formula, case, functional, remark, result
a (001) superlattice of anatase TiO2 and ZrO2, "3 and 1 cation planes in turn, stress-free, space group C2, the ideal anatase cell's axes a ≤ b, single domain at 0 K and fixed strain", DFT (PBEsol), "the same calculation in r2SCAN+rVV10 missed its lab check; the cell is polar, so this may be a frozen ferroelectric's response", permittivity between fields of ±1 MV/cm (normal to the layers) 25.2; polarization induced by 1 MV/cm (normal to the layers) 2.14 μC/cm²; energy density stored at 1 MV/cm (normal to the layers) 1.08 J/cm³
the aqueous cleavage of the Zr-O bond of ZrF3-OZr(OH)3 (a cluster model of ZrO2) by H3PO4, "3 further explicit waters, etchant at 1 mol/L, a second alternative to the lowest path found, a path on which the metal first binds the new group", ωB97M-V/C-PCM//B3LYP-D4, "this method missed its lab check; the metal has fewer neighbors than in many solids, so may react far more easily than its film; the metal may hold too few waters; ωB97M-V's barriers on metals are below measured ones; forms with a further bridge, which can be much lower, were left out", Gibbs energy barrier at 25 °C (largest rise from the reactants or any minimum reached first) 89.4 kJ/mol
bare W(110), "reaction [C5H7O2]* + HfCp(NMe2)3 → NMe2* + [C5H7O2]Hf(C5H5)(NMe2)2* (HfCp(NMe2)3 = (cyclopentadienyl)tris(dimethylamido)hafnium) at a full inhibitor layer of acetylacetone (enol) (bound by Hacac → C5H7O2* + ½ H2; 2.7 per nm²), 1.48 nm² cell, gas at 10 Pa", transition-state theory on rev-vdW-DF2//r2SCAN+rVV10, "not checked against measurements; from a constrained structure, not a true saddle; with estimated vibrations", log10 of the rate constant of the reaction from the adsorbed state in s⁻¹ (250 °C) -36.1
diffusion of the interstitial N along the Σ3 (111)[1-10] symmetric tilt grain boundary in CsCl-type RuAl, -, r2SCAN meta-GGA, not checked against measurements, segregation energy from the same defect in bulk RuAl (negative if bound) 0.25 eV
bare ruthenium(0001), "reaction Hf(MeCp)2Me(OMe) → C14H19HfO* + H* (by C-H scission; Hf(MeCp)2Me(OMe) = methoxo(methyl)bis(methylcyclopentadienyl)hafnium) at a full inhibitor layer of butanal (bound by butanal → C4H7O* + ½ H2; 3.8 per nm²), less one molecule per cell,, 1.57 nm² surface unit cell", r2SCAN+rVV10, -, Bader charge of the reacting Ru atom at the transition state 0.08 e; Bader charge of the reacting C atom at the transition state 0.47 e; Bader charge of the reacting H atom at the transition state -0.05 e
wurtzite AlN co-doped with In (16.7% of cation sites) and Y (16.7% of cation sites), "no applied stress, one SQS realization with cell contents Al32In8Y8N48, uniformly poled (one domain)", r2SCAN+rVV10, not checked against measurements, "piezoelectric constant e33 1.65 C/m²; piezoelectric constant e31 -0.67 C/m²; piezoelectric constant e15 -0.42 C/m²; piezoelectric constant e31,f of a clamped film -1.35 C/m²"
Ir(CH3C(O)CHC(CH2)O) on the Al/Ir-terminated IrAl(110) surface, -, optB88-vdW//rev-vdW-DF2, the same calculation in rev-vdW-DF2 missed its lab check, "formation energy (against Ir(s), CH4(g), H2O(g) and H2(g)) 5.46 eV"
Langmuir–Hinshelwood step SiN(CH3)2* + H* → HN(CH3)2* + Si* on Si-terminated Mo5Si3(110), -, RPBE//rev-vdW-DF2, "the saddle is only one stage's, and another may be higher; DFT didn't follow the whole path", activation barrier from the separately adsorbed reactants 2.12 eV
Al(CH3CH(CH2)CH3)Cl adsorbate on the Al3Ti(110) slab with a terminating Al layer, -, rev-vdW-DF2, -, shortest bond from adsorbate Al to surface Ti 2.68 Å; shortest bond from adsorbate Al to surface Al 2.83 Å; shortest bond from adsorbate Cl to surface Al 2.40 Å; Al-C bond length within the adsorbate 1.99 Å; longest C-C bond length within the adsorbate 1.54 Å; Al-Cl bond length within the adsorbate 2.38 Å
wurtzite ZnO with Mg on 41.7% of the cation sites, "stress-free, one quasi-random Zn28Mg20O48 cell, single domain", DFT-LDA, the same calculation in r2SCAN+rVV10 missed its lab check, "piezoelectric constant d33 16.0 pm/V; piezoelectric constant d31 -7.3 pm/V; piezoelectric constant d15 -11.3 pm/V; piezoelectric constant d33,f of a clamped film (along c) 7.62 pm/V"
aqueous-phase [Pt(OH)3(H2O)]−, "square-planar coordination, spin singlet", B3LYP-D4/C-PCM with no outer waters, -, shortest bond length from Pt to hydroxide 1.993 Å; longest bond length from Pt to hydroxide 2.039 Å; bond length from Pt to water 2.120 Å
cleavage of the Cu(NH2)–Cl bond in gas-phase CuCl(NH2), -, B2GP-PLYP-D3(BJ)//ωB97X-D3(BJ), not checked against measurements; the double hybrid and the other functionals disagree, bond dissociation energy at 0 K 2.61 eV